Simulation summary

formula; space group; system; experiment; theory; remark; result
HfZrCN; P3m1; neutral antisite hafnium on the zirconium sublattice (HfZr) (site 2 of 3), 36-atom supercell; -; DFT (r2SCAN); -; average DOS within approximately ±0.4 eV of the Fermi level 0.215 states/eV per atom
ordered Mg₀.₄Cd₀.₂Zn₀.₄O; C2; neutral zinc-site vacancy (VZn), 30-atom supercell; -; DFT-LDA; -; "computed largest eigenvalue gap in the neighborhood of the Fermi level 1.501 eV; computed HOMO-LUMO gap 0.000 eV"
Zr₂Pt₂Ga; C2/c; (100) facet, 8.8 Å thick; -; HSEsol; -; computed bandgap energy 0.00 eV
V₃Te₂; I4/mmm; -; -; rVV10; -; E_form -0.13 eV atom⁻¹
MgSnIn₄Se₈; R3m; neutral selenium-site vacancy (VSe) (next to 3 In and 1 Sn), 28-atom supercell; -; HSE12s; doubtful: the average over energy may be far from the value at the Fermi level itself, and can even change the other way; average DOS within approximately ±0.4 eV of the Fermi level 0.053 states/eV per atom
MgBeCdSe₃; Cc; -; -; TPSSh; -; computed bandgap energy 2.78 eV
Ru₂CoNi₂Al₅; P4/mmm; -; -; SevenNet-l3i5 (machine-learned potential); -; bulk elastic modulus 188 GPa
LaZnPO; P4/nmm; (101) facet, 10.9 Å thick; bulk LaZnPO (P4/nmm): band gap = 1.5 eV (approximate); hybrid DFT (HSE06); -; computed bandgap energy 1.84 eV
Ta4InC2As; P-6m2; neutral In-on-As antisite, 32-atom cell; -; hybrid DFT (HSE06); -; average DOS within approximately ±0.4 eV of the Fermi level 0.297 states/eV per atom
SrCa₂YSe₄; P2/m; -; -; hybrid DFT (HSE06); -; average DOS within approximately ±0.4 eV of the Fermi level 0.243 states/eV per atom
Ti₂HgBr₄; C2/m; (010) facet, 6.9 Å thick; -; HISS; -; computed minimum vertical band gap 1.564 eV
ordered In₀.₅Ga₀.₅Te; P3m1; freestanding sheet, number of layers: 2; -; PBEsol+D3; doubtful; ionization energy 4.74 eV